Computed values

DD-PBE0 on HSE06 geometries run on wurtzite GaN, Ga-site Mn complexed with Ga-site B, charge +1, spin 3/2, about C1 symmetry, nucleus: Ga with 4 N at 1.93 to 2.01 Å, 3.24 Å from the atom with the most spin finished: quadrupole coupling eQVzz/h of ⁶⁹Ga = 16.6 MHz, net spin on the atom (in its Voronoi cell) = 0.009 electrons